We ran DD-r2SCANH on Hg2InAlCl4 [Cm] and found that its calculated Eg is 1.76 eV.
When ordered Ge1.25Si1.75C [Pm] is calculated with rev-vdW-DF2, the average DOS within approximately ±0.4 eV of the Fermi level is 0.082 states/eV per atom.
We ran hybrid DFT (HSE06) on the lanthanum zirconium nitride La4ZrN5 [I4/m] and found that its formation energy is -1.43 eV/atom.
When ordered In0.75Ga0.25As0.5Sb0.5 [Fmm2] (biaxial ε∥ = +1.5%, (001) plane) is calculated with DFT (PBEsol), the strain-induced change in total energy is 2.573 meV atom⁻¹ and the half-trace of the in-plane stress tensor (compression negative) is 0.999 GPa.
We ran vdW-DF-C09 on KAg3S2 [R-3m] and found that its volume per atom is 22.3 Å^3/atom.
We ran v2-sregTM on the Ni-In compound Ni2In3 [P-3m1] (uniaxially strained by +1.5% along [11-20]) and found that its average DOS within approximately ±0.2 eV of the Fermi level is 0.346 states/eV per atom.
We ran r2SCANh on NS2 [P42nm] (at 4 GPa) and found that its calculated Eg is 1.72 eV.
We ran DFT (r2SCAN) on Zr2CoNiSi2 [R-3m] and found that its volume per atom is 16.7 Å^3/atom.
When ordered AuBSTe0.5Se0.5 [C2] is calculated with SCAN+rVV10 (remark: doubtful), the average electron effective mass is 0.12 m_e.
We ran mBJ on YIn3AlN5 [Imm2] and found that its average electron effective mass is 0.22 m_e.
We ran HISS on the Ti-Ru compound Ti5Ru3 [P4/mmm] and found that its volume per atom is 14.7 Å^3/atom.
When CdBH5 [C2/c] (biaxial ε∥ = -1.5%, (001) plane) is calculated with DD-PBE0, the calculated minimum direct band gap is 4.316 eV.
We ran PET-OMat-S (machine-learned potential) on Co5Si [P-62m] and found that its bulk modulus B0 is 188 GPa.
We ran PBEsol+DMFT on the Co-Pd compound CoPd3 [Pmmn] (constrained to the CoNi3 lattice) and found that its maximum PM-phase persistent d-shell moment is 1.284 μB, its maximum short-time (τ = 0) d-shell moment is 1.735 μB and its quasiparticle mass renormalisation is 2.251.
We ran hybrid DFT (HSE06) on the La-Pt-Ni-Pd compound LaPtNi3Pd [Imma] and found that its calculated Eg is 0.00 eV.
We ran mBJ on CSe2 [P42/mnm] (at a pressure of 2 GPa) (remark: doubtful) and found that its hole effective mass (harmonic mean over directions) is 0.655 m_e.